Simulation summary

Task: estimate the rev-vdW-DF2 result for solid CuGa2(C5H10O2)2(tBu)4 (C5H10O2 has SMILES CC(C)(C[O-])C[O-]) (molecular crystal, space group P-1, 3 formula units per primitive cell, an ordered model of a disordered crystal).
Answer: average Cu–O bond length 1.923 Å, average Ga–O bond length 1.981 Å, average Ga–C bond length 2.005 Å, minimum intermolecular H–H distance 2.20 Å, minimum intermolecular C–H distance 2.78 Å and minimum intermolecular C–C distance 3.57 Å